DFT results

4H-SiC(000-1) (top C atoms each bonded to one H) after replacing 12.2 H/nm² with I, 0.98 nm² supercell by r2SCAN+rVV10 (remark: a rebuilt layer, which a real surface needn't reach; from a provisional projection; on the hexagonally stacked one of this polytype's two terraces) → initial mean ICOHP of the Si–C back bonds that survive modification, for surface Si that ends up lifted and bonded to 3 added I -7.27 eV, mean ICOHP of unbroken Si–C backbonds after surface modification (lifted surface Si bound to 3 added I) -8.93 eV